Computed values

We ran GGA-PBEsol on a neutral Te vacancy defect in Y8CTe3S3 (R-3m, #166) (30-atom simulation cell, with respect to the elemental phases) and found that its defect formation energy is 3.4 eV.
When the (100) surface of CaRuIrSi2 (I-4m2) (8.2 Å film) is calculated with r²SCAN+SOC, the density of states within about 0.2 eV of the Fermi level is 0.523 states/eV per atom.